{"compound": "aqueous cleavage of the Ge-O bond in Ge(GeH3)3-OGeH3 (cluster model of germanium's native oxide) by HF", "system": "microsolvated by 3 extra waters, 1 mol/L etchant, associative route", "method": "ωB97M-V/SMD//B3LYP-D4", "remark": "this method missed its lab check; no saddle was found, so a constrained structure stands in for it", "relative electronic energy of TS1 (Ge–F bond forming, separated reactants = 0) [kJ mol⁻¹]": 15.1, "electronic energy of the second transition state (Ge–O bond breaking) with respect to the isolated reactants [kJ mol⁻¹]": -35.7}
{"compound": "2H-MoS2", "space_group": "P6_3/mmc, #194", "system": "Ti–O complex (Ti_Mo–O_S), 2H polytype, at the measured lattice, charge -2, atom: Mo with 1 O at 2.06 Å and 5 S at 2.39 to 2.41 Å, 2.1 Å from the defect", "method": "r2SCAN", "Mo Bader charge q (ground state) [e]": 1.37, "Mo Bader charge variation ΔQ with respect to the perfect lattice [e]": 0.11}
{"compound": "clean Ir(111)", "system": "Ru atom (bonded to 6 C, and to 4 Ir of the surface) of intact adsorbed RuCp2, θ = 0.98 nm⁻²", "method": "r2SCAN on r2SCAN+rVV10 geometries", "remark": "partly dissociated, with a bond stretched by over 18%; at best metastable, as a reacted form is lower", "ground-state q_Bader(Ru) [e]": 0.54, "net Bader charge of the core-ionized ruthenium atom, core-hole charge included [e]": 0.18, "extra electrons in the adsorbate's Bader volumes with the core hole relative to the ground state (overestimate of charge transfer)": 1.14}
{"compound": "amorphous ternary oxide containing gallium and zinc in a mole ratio of 1 to 1", "system": "O atom (bonded to 2 Ga and 1 Zn; 2.48 Å from the defect) at interstitial H (charge -1; as H on metal; nearest metals Ga at 1.5 Å, Zn at 2.1 Å, Ga at 2.7 Å, Zn at 2.9 Å and Ga at 3.1 Å)", "method": "HSE06 on r2SCAN geometries", "remark": "such values missed their lab check; a learned potential made the glass; usually not the lowest form at this charge; includes a lasting rearrangement of the glass", "NQCC C_Q for ¹⁷O [MHz]": 5.30}
{"compound": "Nb2N", "space_group": "P-31m, #162", "system": "diffusion of interstitial Na", "method": "PBEsol on r2SCAN geometries", "remark": "not checked against measurements", "in-plane migration barrier, (001) plane [eV]": 0.55, "Em (3D) [eV]": 1.27, "highest saddle-point energy along the Na diffusion path relative to bulk Na [eV]": 8.34}
{"compound": "Ge(111), with one H on each top Ge atom", "system": "etch step (*Ge)3GeH + Br(g) → (*Ge)3Ge• + HBr(g) (Br• taking H), 1.25 nm² cell", "method": "rev-vdW-DF2//r2SCAN+rVV10", "remark": "not checked against measurements", "desorption energy E_des of the volatile product [eV]": 0.28}
{"compound": "ζ-Nb2O5", "system": "Cd dopant on a Nb site", "method": "r2SCAN with HSE06 band edges", "most positive stable charge state [e]": 3, "minimum stable charge state [e]": -3}
{"compound": "HfO2", "space_group": "Pca21", "system": "Sr on Hf's site, net spin 1 μB at charge -1 and 0 μB at charge -2", "method": "HSE06", "remark": "one charge is never the lowest (negative U)", "generalised configuration coordinate offset ΔQ between the -1 and -2 charge states [amu^½ Å]": 3.38, "largest single-atom relaxation between charge states -1 and -2 [Å]": 0.25}
{"compound": "4H-SiC", "space_group": "P63mc", "system": "N on C's site next to a vacancy of C, on the hexagonal site of C and the quasi-cubic site of C, net spin 0 μB at charge +3 and 1 μB at charge +2, in a metastable form at charge +2", "method": "HSE06", "remark": "the pair isn't bound at some charges; such values missed their lab check", "emission linewidth at 0 K for electron capture by the +3 charge state [eV]": 0.35, "PL FWHM (0 K, hole capture, initial charge +2) [eV]": 0.42}
{"compound": "amorphous Ta2O5 with a surface OH concentration of 4.7 per nm²", "system": "reaction O-H* + O-Zr(C5H5)(NMe2)2* → (O)2Zr(C5H5)(NMe2)* + HNMe2 (later ligand exchange; following O-H* + ZrCp(NMe2)3 → O-Zr(C5H5)(NMe2)2* + HNMe2; the grafted Zr is bonded to one O of the surface; one surface proton has also moved), surface cell area 1.27 nm²", "method": "r2SCAN+rVV10", "remark": "one patch of a glass that a learned potential made; the saddle covers only a later part of the step; the saddle may be that of another motion; the starting surface has a lower form", "ΔE_ZPE for the forward barrier, measured from the beginning of the path [eV]": 0.00}
{"compound": "diamond cubic Si", "space_group": "Fd-3m", "system": "Au on Si's site next to S on Si's site, charge +1, spin 1, about C3v symmetry, nucleus: Si with 4 Si at 2.35 to 2.36 Å, 7.7 Å from the atom with the most spin, mean of 6 alike", "method": "PBEsol on HSE06 geometries", "remark": "the ground state is unsure", "Voronoi spin population of the atom [electrons]": 0.017}
{"compound": "alpha-Al2O3", "space_group": "R-3c, #167", "system": "Ni dopant on an Al site, charge -2, spin 1/2, about C1 symmetry, nucleus: O with 3 Al at 1.77 to 1.87 Å, 2.37 Å from the atom with the most spin", "method": "DD-PBE0 on HSE06 geometries", "Fermi contact hyperfine coupling a_iso of ¹⁷O [MHz]": -0.28, "axial component of the ¹⁷O hyperfine tensor, (A∥ − A_iso)/2 [MHz]": -1.25, "eQV_zz/h at the ¹⁷O nucleus [MHz]": 3.14, "Voronoi spin population of the atom [electrons]": 0.001}
{"compound": "α-cristobalite SiO2(101) with 4.9 single silanols per nm²", "system": "reaction O-SnMe3* + H2O → O-SnMe2(OH)* + CH4 (co-reactant's ligand exchange; following O-H* + SnMe4 → O-SnMe3* + CH4; the grafted Sn is bonded to one O of the surface), 1.63 nm² cell", "method": "transition-state theory on HSE06-D3(BJ)//r2SCAN+rVV10 with a CCSD(T) cluster correction", "remark": "r2SCAN+rVV10 missed its lab check on barriers", "log10 of the pseudo-first-order rate constant (s⁻¹) for reaction of a free site with the gas at 1 Torr and 100 °C": -12.1, "log10 of the pseudo-first-order rate constant (s⁻¹) for reaction of a free site with the gas at 1 Torr and 200 °C": -9.1, "log10 of the pseudo-first-order rate constant (s⁻¹) for reaction of a free site with the gas at 1 Torr and 300 °C": -7.1, "log10 of the pseudo-first-order rate constant (s⁻¹) for reaction of a free site with the gas at 1 Torr and 400 °C": -5.7, "log10 of the first-order rate constant in s⁻¹ for barrier crossing from the adsorbed state at 100 °C": -9.3, "log10 of the first-order rate constant in s⁻¹ for barrier crossing from the adsorbed state at 200 °C": -4.6}
{"compound": "decomposition of adsorbed RuCl2(CO)3 to adsorbed RuCl(CO)3 and adsorbed Cl on aluminum-terminated RuAl(100) with 14.9 preadsorbed aluminum atoms per square nanometer", "system": "1.07 nm² surface supercell", "method": "harmonic transition-state theory on rev-vdW-DF2", "remark": "this method missed its lab check on clean surfaces' barriers; the layer is metastable; a lower path, on which other bonds change too, may exist; may be too fast, as any rise to the separated fragments isn't counted", "base-10 logarithm of the reactive sticking coefficient at 300 °C": 0.0}
{"compound": "bare Al(111)", "system": "reaction Ta(NMe2)5 → Ta(NMe2)4* + NMe2* (dissociative adsorption), 1.10 nm² cell", "method": "r2SCAN+rVV10", "remark": "a structure isn't fully relaxed", "zero-point energy correction to the reaction energy from the separated reactants to the product [eV]": -0.05}
{"compound": "ZrC", "space_group": "Fm-3m, #225", "system": "vacancy-mediated Cd diffusion, C-site substitutional–vacancy pair, vacancy also on the C site", "method": "r2SCAN", "remark": "this method missed its lab check", "Q at fixed vacancy concentration [eV]": 3.27}
{"compound": "amorphous ternary oxide containing indium and gallium in a mole ratio of 2 to 1", "system": "O vacancy with one H 2.7 Å away (charge 0; as H on metal; the missing O was bonded to 2 In and 2 Ga; the metals nearest to the vacant site are In at 1.9 Å, Ga at 2.1 Å, In at 2.2 Å, Ga at 2.5 Å and Ga at 3.6 Å)", "method": "LAK on r2SCAN geometries", "remark": "not checked against measurements; a learned potential made the glass; this form is never the stable one in HSE06", "overall ESR hyperfine broadening from In, Ga and H nuclei (standard deviation σ) [mT]": 304.0, "rms EPR linewidth ΔB_rms (whole pattern, In, Ga and H hyperfine structure, top-contributing nucleus left out) [mT]": 26.0, "spin-density participation ratio normalised to a cell of about 180 atoms": 0.048}
{"compound": "amorphous In-Ga-Zn-O (In:Ga:Zn = 2:1:3)", "system": "O atom (bonded to 1 In, 1 Ga and 2 Zn at 1.98 to 2.15 Å), quenched structure 3, no defects", "method": "r2SCAN with semicore states", "remark": "such values missed their lab check; a learned potential made the glass; the sign means little, as η is near 1", "NQCC C_Q for ¹⁷O [MHz]": 2.43}
{"compound": "gas-phase proton-transfer reaction RhCl3F3 + HCl → RhCl4F2 + HF", "method": "transition-state theory with Eckart tunneling on PBE0-D3(BJ)//ωB97X-D3(BJ)", "remark": "the same calculation in ωB97M-V missed its lab check on rates; a ground state's spin is unsure; a species has a lower, rearranged form; overstated, as the saddle lies below the reactants", "log₁₀[k∞(100 °C)/(cm³ molec⁻¹ s⁻¹)]": -11.4, "log₁₀[k∞(200 °C)/(cm³ molec⁻¹ s⁻¹)]": -11.7, "log₁₀[k∞(300 °C)/(cm³ molec⁻¹ s⁻¹)]": -11.8, "log₁₀[k∞(400 °C)/(cm³ molec⁻¹ s⁻¹)]": -11.9}
{"compound": "tetragonal (P42/nmc) phase of Hf0.75Zr0.25O2 doped with Sr on 6.25% of cation sites, with 3.12% of the O sites vacant for charge compensation", "system": "σ = 0, single SQS configuration, Hf23Zr7Sr2O62", "method": "r2SCAN+rVV10", "remark": "this method missed its lab check; the tetragonal cell is distorted, and is tetragonal only on average", "energy difference from the polar Pca2_1 phase, E − E(Pca2_1) [meV per formula unit]": -17.1}
{"compound": "wurtzite AlN", "system": "Y–Hf complex (Y_Al–Hf_Al), charge -1, spin 1, about Cs symmetry, nucleus: N with 2 Al at 1.80 Å, 1 Hf at 2.12 Å and 1 Y at 2.20 Å, 2.12 Å from the atom with the most spin", "method": "r2SCAN on HSE06 geometries", "¹⁴N nuclear quadrupole coupling constant [MHz]": -0.98, "Voronoi spin population of the atom [electrons]": 0.119}
{"compound": "the second transition state in the aqueous cleavage of the Si-N bond of Si(NHSiH3)F2-NHSiH3 (a cluster model of silicon nitride) by H2PO4⁻", "system": "3 further explicit waters, etchant at 1 mol/L, associative path; at this point: 2 H transfers", "method": "ωB97M-V/SMD//B3LYP-D4", "Wiberg index of the scissile Si–N bond to the leaving group": 0.61, "intrinsic atomic orbital (IAO) charge on the Si center [e]": 1.87, "q_IAO(leaving N) [e]": -1.08}
{"compound": "amorphous InGaZnO4 surface with 6.9 OH groups per square nanometer", "system": "reaction O-H* + ZnMe2 → O-ZnMe* + CH4 (first ligand exchange), 1.16 nm² surface cell", "method": "r2SCAN+rVV10", "remark": "one patch of a glass that a learned potential made", "final-state Zn–O bond length (new bond) [Å]": 1.87}
{"compound": "W at the coincidence boundary between Cu (111) and 3C-SiC (-1-1-1) terminated by C", "system": "1 solute per 0.72 nm², 13:9 surface unit cell match, twist angle 13.9°, SiC strain -1.4% and -1.4%", "method": "PBEsol", "remark": "the same calculation in r2SCAN missed its lab check; an idealized interface, with no sites tried inside the SiC", "change in Griffith work of interfacial separation per solute atom (Rice-Wang, negative if embrittling), solute on the copper fracture surface [eV]": 0.85}
{"compound": "rutile TiO2", "system": "Co dopant on a Ti site, spin-polarized, total moment 1 μB at charge state 0 and 2 μB at charge state -1, not the lowest-energy structure but a metastable one at charge state -1", "method": "r2SCAN", "remark": "the same atoms are lower as another defect; a lower electronic state was found; depends on the cell's size", "generalised configuration coordinate offset ΔQ between the 0 and -1 charge states [amu^½ Å]": 2.07, "largest single-atom relaxation between charge states 0 and -1 [Å]": 0.15}
{"compound": "amorphous In-Ga-Zn-O (In:Ga:Zn = 1:4:1)", "system": "O atom (bonded to 3 Ga; 3.81 Å from the defect) at interstitial H (charge +1; as a hydroxyl; nearest metals Zn at 2.4 Å, Ga at 2.5 Å, Ga at 2.5 Å, In at 2.7 Å and In at 2.8 Å)", "method": "LAK on r2SCAN geometries", "remark": "such values missed their lab check; a learned potential made the glass", "NQCC C_Q for ¹⁷O [MHz]": -3.97}
{"compound": "dissociation of adsorbed CH3OH into CH3O* and H* on Ru(0001) bearing 1.3 2,4-dimethylpentadienyl per nm²", "system": "1.59 nm² cell, dmpd: 2,4-dimethylpentadienyl", "method": "r2SCAN+rVV10//rev-vdW-DF2", "remark": "the same calculation in rev-vdW-DF2 missed its lab check on clean surfaces' barriers; any barrier to entering the layer is left out", "TS energy vs. gas-phase reactant [eV]": -0.15}
{"compound": "rhombohedral Bi2Te3", "system": "interstitial Ag atom", "method": "DD-RSH-CAM + a hydrogenic model with r2SCAN's band mass", "remark": "a lower state may be missing; spin-orbit coupling matters here, and is left out; less sure for a partly filled d or f shell; this method missed its lab check", "E(+/0) - E_VBM [eV]": 0.70, "E_CBM - E(+/0) [eV]": 0.00}
{"compound": "Si(CH3)3-NHSiH3 + OH⁻ + N(CH3)4⁺ reaction (aqueous, Si-N cleavage, SiCN cluster model)", "system": "with 3 extra water molecules treated explicitly, 1 mol L⁻¹ preassembled etchant, via an associative pathway", "method": "PBE0-D3(BJ)/SMD//B3LYP-D4", "remark": "this method missed its lab check; ωB97M-V's Si-N barriers are far below those from measured etch rates", "Gibbs energy of activation at 25 °C taken as the largest increase from the reactants or any preceding minimum [kJ mol⁻¹]": 93.1, "per-bond log10 TST rate (rate in s⁻¹) for 1 M preassociated etchant at T = 25 °C": -3.5}
{"compound": "V_O + 2 F near the m-HfO2(001)/a-SiO2 interface", "system": "within monoclinic HfO2, 0.7 Å away from interface no. 1", "method": "r2SCAN", "remark": "one site in one model; shallow levels aren't counted; includes a wider rearrangement of the stack", "most stable charge state for EF at the valence band maximum of monoclinic HfO2 [e]": 2, "most stable charge state with the Fermi level at the conduction-band minimum of monoclinic HfO2 [e]": 0.00}
{"compound": "organosilicate glass (SiCOH) with 25% of the bridging O atoms replaced by CH2 (Si32C16O48H32 supercell)", "system": "reaction Si-O + H2S → Si-SH + H-O of one molecule with one Si-O bond, scission of a representative 1.63 Å bond, with 4 O around the attacked silicon and 2 Si subtending 144° at the leaving oxygen", "method": "r2SCAN+rVV10", "remark": "the glass is a bond-switching model", "ZPVE contribution to the reactant-complex energy (w.r.t. the infinitely separated molecule and glass) [eV]": 0.03, "zero-point energy (ZPE) contribution to the transition state energy, referenced to the isolated molecule and the empty glass [eV]": 0.12, "change in zero-point energy on reaction (from the free molecule and the empty glass) [eV]": 0.13}
{"compound": "AlP", "space_group": "F-43m, #216", "system": "Si substituting for P at the P core of a 30° Shockley partial, Burgers vector 1/6⟨112⟩, line along ⟨110⟩, glide plane (111), core structure: glide set, with its core atoms paired along the line, one defect per 15.5 Å of line", "method": "r2SCAN", "distance between Si and its closest neighboring atom at the core, charge -1 [Å]": 2.36, "q_Löwdin(Si) at the dislocation core, defect charge q = -1 [e]": -0.19, "distance of the lowest-energy site from the dislocation core centre, charge state -1 [Å]": 0.7, "excess Voronoi volume of its most stable site in the clean dislocation core, for charge state -1 [%]": 1.4}